Al₂MgO₄ spinel, titanium-on-aluminum substitution (TiAl) / DD-RSH-CAM / distance from the Ti atom to its nearest neighbour, O (charge +1) 1.94 Å / displacement of the Ti atom from the lattice site (charge +1) 0.00 Å / distance from the Ti atom to its nearest neighbour, O (charge 0) 2.00 Å / displacement of the Ti atom from the lattice site (charge 0) 0.00 Å / distance from the Ti atom to its nearest neighbour, O (charge -1) 2.12 Å / displacement of the Ti atom from the lattice site (charge -1) 0.00 Å